First-principles data

r2SCAN+U gives CaBiCr₂O₈ (F222) a states at the Fermi level per eV per atom of its element (Ca 3d) of 0.030, a states at the Fermi level per eV per atom of its element (Bi 6s) of 0.005, a states at the Fermi level per eV per atom of its element (Bi 6p) of 0.053, a states at the Fermi level per eV per atom of its element (Cr 3d) of 0.43 and a states at the Fermi level per eV per atom of its element (O 2p) of 0.084.
r2SCAN predicts that CaAl₂SiO₆ (C2) has a field gradient Vzz (Si) of -1.68 ×10²¹ V/m² and a field gradient's asymmetry (Si) of 0.58.
r2SCAN gives La₃Mg₄Ge₄ (Immm) a states at the Fermi level of 0.42 per eV per atom.
r2SCAN predicts that Li3LaY2Se6 (C2/m) has an electron density of states mass of 1.2 m_e, an effective density of conduction states at 300 K of 3.2e+19 per cm³, a distance to the next conduction band of 0.37 eV, a hole mass of 0.85 m_e, a hole density of states mass of 2.1 m_e and an effective density of valence states at 300 K of 7.9e+19 per cm³.
r2SCAN gives ScMgIr₂ (Fm-3m) a unscreened plasma energy of free electrons of 7.18 eV, a lowest plasmon of 12.27 eV, a plasmonic quality −ε1/ε2 at 633 nm of 0.49, a sunlight absorbed by an opaque piece of 36 %, a daylight through a 10 nm film of 35 % and a mean interband ε2 from 800 to 2500 nm of 11.
r2SCAN gives TiFe2Co5 (I4/mmm) an energy of formation of -0.2 eV/atom.
r2SCAN gives Ti₄Mo₃Rh (Pmmm) a mean Bader charge (Ti) of 1.17 e, a mean Bader charge (Mo) of -1.02 e and a mean Bader charge (Rh) of -1.63 e.
HSE06 predicts that C₁₁H₈N₄O₇ (P-1) has a calculated band gap of 2.8 eV.
r2SCAN shifted to the HSE06 gap predicts that NaAm(CO₃)₂ (Pmc2₁) has an onset of direct absorption at 1 per μm of 3.39 eV, a calculated onset above band gap of 0.18 eV, an onset of direct absorption at 10 per μm of 3.41 eV, a direct absorption at 589 nm of 0.00 per μm and an efficiency of an ideal solar cell 0.5 μm thick by direct absorption of 1.5 %.
HSE06 gives C₉H₉ClCuN₅ (P-1) a calculated least direct gap of 3.81 eV and a calculated band gap with spin-orbit coupling of 3.78 eV.
r2SCAN gives NiPt₈Ga₂ (C2/m) an electrons per atom (filled shells, Ni 3d) of 8.7, a band centre from the Fermi level (filled shells, Ni 3d) of -1.82 eV, an electrons per atom (filled shells, Pt 5d) of 9.0, a band centre from the Fermi level (filled shells, Pt 5d) of -3.44 eV, an electrons per atom (filled shells, Ga 4s) of 1.1 and a band centre from the Fermi level (filled shells, Ga 4s) of -7.90 eV.
r2SCAN gives YMg₇ (Fm-3m) a states at the Fermi level of 0.50 per eV per atom.
r2SCAN predicts that Rb3Fe2S4 (Pnma) has a Neel temperature of 97 K, a mean field temperature of 971 K, a Curie Weiss temperature of -382 K, a magnon bandwidth of 121 meV, a fastest magnon speed of 34 km/s and a slowest magnon speed of 6.8 km/s.
r2SCAN + SOC predicts that C₅H₅CuIN₃O (C2/c) has a r2SCAN gap with the coupling of 0.67 eV.
HSE06 predicts that RbCeCoS₃ (Cmcm) has a calculated least direct gap of 1.03 eV.
r2SCAN gives SrRh₁₂Si₆ (R-3m) an interband ε2 (3 eV) of 12 and an interband ε2 (5 eV) of 6.7.
r2SCAN+U gives Cu₃MgO₄ (Pmm2) an electrons per atom (filled shells, Cu 3d) of 9.2, a band centre from the valence band top (filled shells, Cu 3d) of -3.80 eV, an electrons per atom (filled shells, O 2p) of 5.3 and a band centre from the valence band top (filled shells, O 2p) of -3.41 eV.
r2SCAN+U gives Sr2Mn2SnO8 (C2/m) an electrons per atom (filled shells, O 2p) of 5.0 and a band centre from the valence band top (filled shells, O 2p) of -2.31 eV.
r2SCAN+rVV10 gives Ti₂TaS₆ (C2/m) a shear modulus of 23.9 GPa, a Young's modulus of 60.5 GPa, a Poisson ratio of 0.27, a density of 4.36 g/cm³, a hydrostatic bulk modulus of 34.1 GPa and a universal anisotropy index of 11.
HSE06 predicts that CuNiSnO₄ (Imma) has a calculated band gap of 2.0 eV.
r2SCAN+rVV10 gives Ca₂SiSe₄ (Pnma) a shear modulus of 16.7 GPa, a Young's modulus of 43.9 GPa, a Poisson ratio of 0.32, a density of 3.61 g/cm³, a hydrostatic bulk modulus of 38.9 GPa and a universal anisotropy index of 0.48.
r2SCAN gives Ta₆PtSn (Pm-3) a bulk modulus of 212 GPa.
r2SCAN predicts that Fe₂RhPt₆ (C2/m) has a states at Fermi level with spin-orbit coupling of 0.76 per eV per atom and a cohesive energy with spin-orbit coupling of 5.23 eV/atom.
r2SCAN predicts that Ba₂MgBi₂ (Cmc2₁) has a r2SCAN gap without the coupling of 0.90 eV.
r2SCAN gives TiRu₃Ga₂ (P4/mmm) an interband ε2 (0.5 eV) of 27, an interband ε2 (0.75 eV) of 10, an interband ε2 (1 eV) of 7.1, an interband ε2 (1.25 eV) of 11, an interband ε2 (1.5 eV) of 10 and an interband ε2 (2 eV) of 13.
r2SCAN gives NaVO2(IO3)2·H2O (P21) a r2SCAN gap without the coupling of 3.27 eV.
r2SCAN gives Mg₂NbB₆ (P6/mmm) a reflectance (450 nm) of 42 %, a reflectance (550 nm) of 42 %, a reflectance (633 nm) of 42 % and a reflectance (650 nm) of 42 %.
HSE06 predicts that HgMn4S8 (P-1) has a calculated band gap of 0.6 eV.
r2SCAN+rVV10 gives La₄RhIrSe₂ (P2/m) an interband ε2 (3 eV) of 12 and an interband ε2 (5 eV) of 9.2.
r2SCAN gives Li₄PdHfO₆ (C2) a field gradient Vzz (Hf) of 6.80 ×10²¹ V/m², a field gradient's asymmetry (Hf) of 0.16, a quadrupole coupling size (Hf) of 554 MHz and a highest NQR line (Hf) of 118 MHz.
r2SCAN gives LaScCu2Ga2 (P-3m1) an interband ε2 (3 eV) of 11 and an interband ε2 (5 eV) of 9.3.
r2SCAN predicts that spinel magnesium scandium selenide has an electron density of states mass of 0.54 m_e, an effective density of conduction states at 300 K of 9.9e+18 per cm³, a distance to the next conduction band of 0.19 eV, a hole mass of 0.85 m_e, a hole density of states mass of 2.0 m_e and an effective density of valence states at 300 K of 7e+19 per cm³.